Simulation summary

orthorhombic LaSeCl [No. 62], (001) slab, outermost layer Se, subsurface La, from the bulk band edges
functional: r2SCAN+rVV10
valence band maximum below the vacuum level: 5.37 eV

monoclinic BaGeSiS4 [No. 11], (10-1) slab, outermost layer S, subsurface Ba
functional: r2SCAN+rVV10
outward relaxation of surface S atoms relative to the slab center: -0.03 Å

ζ-Fe2N-type W2C, (010) slab, outermost layer W2C, subsurface W2C
functional: r2SCAN meta-GGA
average surface stress (fxx + fyy)/2 (positive in tension): 1.2 N/m

scheelite-type LuVO4 [No. 88], Lu monovacancy, in the growth that favours it most
functional: r2SCAN with HSE06 band edges
remark: further charges may be stable
defect formation energy at the valence band maximum (q = +2): 3.13 eV
defect formation energy at the valence band maximum (q = +1): 4.18 eV
defect formation energy at the valence band maximum (q = 0): 6.08 eV
defect formation energy at the valence band maximum (q = -1): 6.96 eV
defect formation energy at the valence band maximum (q = -3): 9.79 eV

hexagonal LaMg2ZnP3 [No. 194], (0001) slab, outermost layer a half layer of ZnP, subsurface Mg, from the bulk band edges
functional: r2SCAN meta-GGA
E_vac − E_CBM: 3.49 eV

monoclinic Ga2O3, In-on-Ga substitution adjacent to a Ca-on-Ga substitution
functional: PBE0
Eb (> 0 is attractive) for (Ca_Ga–In_Ga)[+] formed from Ca_Ga[+] + In_Ga[0]: 0.06 eV
Eb (> 0 is attractive) for (Ca_Ga–In_Ga)[0] formed from Ca_Ga[0] + In_Ga[0]: 0.03 eV
Eb (> 0 is attractive) for (Ca_Ga–In_Ga)[-] formed from Ca_Ga[-] + In_Ga[0]: 0.02 eV

tetragonal YFe2Ge2 [No. 139], (103) slab, outermost layer Fe, subsurface Ge
functional: r2SCAN meta-GGA
surface formation energy: 1.24 J/m2

orthorhombic BaIn2Se4 [No. 70], Tm-on-In substitution, site 32h at 0.09 0.3 0.25
functional: r2SCAN+rVV10 with HSE06 band edges
remark: 4f levels left out
(0/2-) thermodynamic transition level above the valence band edge: 2.58 eV
(0/2-) thermodynamic transition level below the conduction band edge: 0.09 eV

cubic BN [No. 216], H interstitial adjacent to a Si-on-B substitution
functional: r2SCAN meta-GGA
metastable (2+/+) thermodynamic transition level above the valence band edge: 2.41 eV
metastable (+/0) thermodynamic transition level above the valence band edge: 1.38 eV

InP [F-43m], V migration by the interstitial mechanism, zinc-blende, charge +3, unpaired electrons: 2
functional: r2SCAN meta-GGA
remark: The program warned of excitonic_instability at the lowest form or on the highest hop, so an electronic state may not be the lowest
ΔEm for 3D migration: 1.23 eV

tetragonal CaZrV2O8 [No. 119], Mo-on-vanadium substitution, site 2b at 0 0 0.5
functional: r2SCAN with HSE06 band edges
remark: further charges may be stable
ZPL position for hole capture by a center of charge 0: 3.55 eV
E_rel (h⁺ capture at q = 0): 0.99 eV
⟨ħω⟩ (h⁺ capture, initial q = 0): 89 meV
lower bound to the Huang-Rhys S factor for hole capture at a centre in charge state 0: 11.1
classical hole capture barrier from the configuration coordinate diagram (initial charge 0): 1.66 eV
PL peak position for radiative hole capture by the 0 charge state: 2.56 eV

orthorhombic Mo2CoB2 [No. 71], (112) slab, outermost layer B, subsurface Mo
functional: r2SCAN meta-GGA
average surface stress (fxx + fyy)/2 (positive in tension): 3.9 N/m